Calculated properties

* BaYCuS3 (Cmcm): hybrid DFT (HSE06) lattice contribution to the a-axis thermal conductivity at 300 K (HSE06 + BTE) 3.50 W/mK, b-axis lattice thermal conductivity at 300 K (HSE06, phonon BTE) 1.76 W/mK, lattice thermal conductivity along the c axis at 300 K (BTE, HSE06) 1.84 W/mK, phonon mean free path at 50% cumulative lattice thermal conductivity at 300 K (BTE, HSE06) 14.4 nm, mean phonon thermal conductivity κ$_{ph}$ at 300 K for isotopically pure material (Boltzmann transport, HSE06) 2.38 W/mK, relative weight of the four-phonon channel in the scattering of phonons that carry heat, from HSE06-based Boltzmann transport at 300 K 14.3 %
* LiMnVO4 (Cmcm): r2SCAN+U (remark: without scattering by spins) BTE-calculated LTC along the a axis at 300 K using r2SCAN+U 6.07 W/mK, κ$_{lat}$,b (300 K, BTE, r²SCAN+U) 5.55 W/mK, r²SCAN+U Boltzmann transport lattice thermal conductivity κ$_{lat}$ along [001] at 300 K 6.87 W/mK, r2SCAN+U Boltzmann-transport lattice thermal conductivity κ$_{l}$ along the highest-κ direction at 300 K 6.87 W/mK, κ$_{l}$,avg (300 K, isotopically pure, BTE, r²SCAN+U) 6.18 W/mK
* HgTe$_{4}$Zn$_{3}$ (Pmn2$_{1}$, orthorhombic): strained cells' stresses (r2SCAN+rVV10) longitudinal elastic constant c$_{l}$ (input to AMSET) 78 GPa
* NiSn$_{3}$Y$_{3}$ (Imm2, orthorhombic): r2SCAN+rVV10 volume 25.1 Å^3/atom
* LiNd2OsO6 (P21/c), (10-2) surface: DFT (r2SCAN) surface formation energy 1.16 J/m^2
* Bi$_{4}$STe$_{2}$ (R$\bar{3}$m, rhombohedral): DFT (LDA) magnetic moment 0.00 μ_B/atom
* Sb2TeS2 (R-3m): HSE06 with spin-orbit coupling theoretical band gap E$_{g}$ 1.08 eV
* Cr$_{4}$CuGaTe$_{8}$ (F$\bar{4}$3m, cubic): DFT (r2SCAN) theoretical band gap E$_{g}$ 0.00 eV